Calculated properties

When an O atom (bonded to 1 In and 3 Zn; 3.33 Å from the defect) at an O vacancy (charge 0; the missing O was bonded to 1 In and 3 Zn; nearest metals Zn at 1.6 Å, In at 1.7 Å, Zn at 1.8 Å, Zn at 2.8 Å and Zn at 3.3 Å) in amorphous InGaZnO4 is calculated with HSE06 on r²SCAN geometries (remark: such values missed their lab check; a learned potential made the glass; includes a lasting rearrangement of the glass; the sign means little, as η is near 1), the ¹⁷O quadrupole coupling constant (C_Q) is -2.54 MHz. We ran rev-vdW-DF2//r²SCAN+rVV10 on atomic F adsorbed on Si(100)-(2×1), with one F on each dimer atom (θ = 0.85 nm⁻²) (remark: not checked against measurements; a bond of the surface opens) and found that its E_ads (negative for stable adsorption) is -4.13 eV and its binding energy relative to ½ F2 (negative = more stable than ½ F2) is -2.95 eV. We ran r2SCAN meta-GGA on an O atom (bonded to 1 Ga and 2 Zn; to 1 Ga and 3 Zn without the defect; 2.93 Å from the defect) at an O vacancy holding two H (charge 0; as two H on metals; the missing O was bonded to 1 Ga and 3 Zn; nearest metals Zn at 2.0 Å, Zn at 2.1 Å, Ga at 2.6 Å, Zn at 2.8 Å and Zn at 3.3 Å) in amorphous phase of In-Ga-Zn-O with 1:3:6 cation stoichiometry (remark: such values missed their lab check; a learned potential made the glass) and found that its ¹⁷O quadrupole coupling constant (C_Q) is 3.70 MHz and its quadrupole asymmetry parameter η is 0.50. When NbCl5 + SiF2 → Nb(SiClF2)Cl4 (insertion, gas phase) is calculated with ωB97X-D3(BJ), the R_Nb–Cl (reacting bond in reactant 1) is 2.30 angstrom, the Mayer bond order of the reacting Nb-Cl bond in the first reactant is 1.13 and the Nb Hirshfeld charge (first reactant) is 0.74 e. We ran transition-state theory on rev-vdW-DF2//r²SCAN+rVV10 on the reaction HfCp(NMe2)3 → HfCp(NMe2)3* (between the inhibitors; HfCp(NMe2)3 = (cyclopentadienyl)tris(dimethylamido)hafnium) at a full inhibitor layer of 1,3-dimethylimidazol-2-ylidene (bound by IMe + H* → C5H9N2*; 0.8 per nm²) on amorphous HfO2 with 6.7 OH per nm² (1.19 nm² cell, gas at 10 Pa) (remark: not checked against measurements; from a constrained structure, not a true saddle; one patch of a glass that a learned potential made; the top may be a constrained point on the way into the layer; with estimated vibrations) and found that its log10 of the first-order rate constant for reaction of the adsorbed species, in s⁻¹, at 250 °C is 9.5. We ran r2SCAN meta-GGA on P on the Si site complexed with F on the O site in sinoite (Si2N2O) (charge -2, atom: P with 2 N at 1.78 to 1.81 Å and 1 Si at 2.25 Å, part of the defect) and found that its net Bader charge on P in the ground state is 0.66 e. When a pair of neutral Si and Pt atoms in vacuum (lowest-energy state found, μ > 0 for Pt(δ+) polarity) is calculated with scalar-relativistic r²SCAN, the electric dipole moment at an internuclear distance of 0.25 Å is -3.29 D, the electric dipole moment at an internuclear distance of 0.3 Å is -4.60 D, the electric dipole moment at an internuclear distance of 0.35 Å is -3.30 D, the electric dipole moment at an internuclear distance of 0.4 Å is -2.41 D, the electric dipole moment at an internuclear distance of 0.45 Å is -1.63 D and the electric dipole moment at an internuclear distance of 0.5 Å is -1.00 D. When interstitial As in h-BN [P63/mmc] is calculated with DD-RSH-CAM (remark: a lower state may be missing; a further charge may be stable; this method missed its lab check), the most positive stable charge state is 3 e and the lower end of the stable charge-state range is -2 e. We ran harmonic transition-state theory on optB88-vdW//rev-vdW-DF2 on the loss of one I atom from adsorbed CH3I to the Ni/Si-terminated NiSi(111) surface, leaving CH3* and I* (remark: the same calculation in rev-vdW-DF2 missed its lab check on barriers) and found that its base-10 logarithm of the forward reaction rate constant in s⁻¹ at 200 °C is 6.1, its base-10 logarithm of the forward reaction rate constant in s⁻¹ at 300 °C is 7.2, its base-10 logarithm of the forward reaction rate constant in s⁻¹ at 400 °C is 8.0, its log10 of the reverse rate constant in s⁻¹ at 300 °C, per site at unit coverages is -11.6 and its log10 of the reactive sticking probability at 300 °C is -2.5. When a Zn atom (neighbours O at 1.98, 1.98 and 2.00 Å; H at 1.82 Å; nearest metal In at 3.11 Å; 1.82 Å from the defect) at an O vacancy holding two H (charge +1; as two H on metals; the missing O was bonded to 1 In and 3 Zn; nearest metals Zn at 2.0 Å, Zn at 2.1 Å, In at 2.2 Å, Zn at 2.8 Å and Zn at 3.3 Å) in amorphous phase of In-Ga-Zn-O with 3:1:1 cation stoichiometry is calculated with LAK on r²SCAN geometries (remark: a learned potential made the glass; the structure isn't a minimum in HSE06; the isotropic part lacks core polarization; this form is never the stable one in HSE06), the a_iso(⁶⁷Zn) is -18.0 MHz, the ⁶⁷Zn hyperfine tensor eigenvalue closest to zero is -5.8 MHz, the principal value of A(⁶⁷Zn) with the second-largest magnitude is -21.0 MHz and the largest-magnitude ⁶⁷Zn A-tensor principal component is -27.3 MHz. We ran rev-vdW-DF2 on the reaction acac* + CH3OH* → Hacac* + CH3O* on Mo(321) (Hacac: acetylacetone (enol), acac: acetylacetonate) (remark: not checked against measurements) and found that its energy of reaction with all species adsorbed separately is -0.46 eV. We ran r2SCAN meta-GGA on Ni on Ga's site in beta-Ga2O3 [C2/m] (on the Ga site with 6 O neighbours at a mean 2.00 Å, net spin 0 μB at charge +1 and 1 μB at charge 0) (remark: from an extrapolated curve; such barriers missed their lab check, and real ones can be far lower) and found that its classical electron-capture energy barrier from the crossing of the configuration-coordinate curves, initial charge +1 is 0.56 eV. When the gas-phase reaction TaH5 + H2O → TaH4(OH) + H2 is calculated with transition-state theory on CCSD(T)//PBE0-D3(BJ) (remark: not checked against measurements; the reactants first form a complex; the barrier from the reactants' complex may be much higher), the decadic logarithm of the rate per molecule (s⁻¹) at T = 300 °C with 100 Pa of the co-reactant is 6.6 and the decadic logarithm of the rate per molecule (s⁻¹) at T = 400 °C with 100 Pa of the co-reactant is 6.0. We ran ωB97M-V without VV10//ωB97X-D3(BJ) on gaseous SiHF2 (name: difluorosilyl radical) (remark: not checked against measurements) and found that its α_iso (static, electronic) is 4.31 Å³. When Sn on As's site in CuAu-ordered GaAlAs2 [P-4m2] (an ordered alloy) is calculated with HSE06 hybrid DFT (remark: a lower state may be missing; not checked against measurements), the ZPL energy for electron capture by the 0 charge state is 1.34 eV, the Franck–Condon shift for electron capture at charge 0 is 0.24 eV, the ⟨ħω⟩ (e⁻ capture, initial q = 0) is 29 meV, the lower-bound estimate of the Huang–Rhys parameter S for electron trapping in charge state 0 is 8.3, the classical electron capture barrier ΔE_b (initial charge 0) is 1.25 eV and the luminescence peak if a centre of charge 0 captures an electron radiatively is 1.10 eV. When a RhSi(111) slab [#62] (outer planes as cut: Si/Rh/Si2/Rh at depths of 0.0/0.2/0.3/0.4 Å, axes: 5.6 × 3.1 × 6.4 Å) is calculated with optB88-vdW//rev-vdW-DF2 (remark: not checked against measurements), the E_surf (at mid-range chemical potentials) is 1.76 J/m^2.